Simulation summary

With HSE, we obtain for intermetallic Nb4Ta3Mo2 (P-3m1) a ΔE_f of -0.04 eV/atom.
Calculations on the zirconium tantalum gallium carbide ZrTaGaC (P-3m1) with SCAN (remark: doubtful: it includes the strain energy of another functional's geometry) yield a ΔE_f of -0.69 eV/atom.
With PET-OMat-S (machine-learned potential), we obtain for Hg2Zn3S4Se (Imm2) a ΔE_f of -0.51 eV/atom.
Calculations on the scandium iridium silver boride ScIr2AgB2 (Cmmm) with MS0 (remark: doubtful: it includes the strain energy of another functional's geometry) yield a ΔE_f of -0.24 eV/atom.
Calculations on the cesium sodium lithium fluoride Cs2NaLi3F6 (C2) with r²SCAN yield a ΔE_f of -2.98 eV/atom.
With AM05, we obtain for intermetallic Sc2MnIr2Sn (P-3m1) (remark: doubtful: it includes the strain energy of another functional's geometry) a ΔE_f of -0.52 eV/atom.
Calculations on Mg2Hg2STe3 (R3m) with r²SCAN yield a ΔE_f of -0.64 eV/atom.
Calculations on the ruthenium iridium silicide Ru2IrSi3 (P4/mmm) with rev-vdW-DF2 yield a ΔE_f of -0.47 eV/atom.
With rVV10, we obtain for TiPtS2Se2 (P-3m1) a ΔE_f of -0.85 eV/atom.
With RPA@r2SCAN, we obtain for InB2P3 (P3m1) a ΔE_f of -0.09 eV/atom.
With BEEF-vdW, we obtain for intermetallic Ti2CuAl (Pmmm) a ΔE_f of -0.22 eV/atom.
Calculations on Pb3Zn2SeTe4 (R3m) with GGA-PBEsol yield a ΔE_f of -0.23 eV/atom.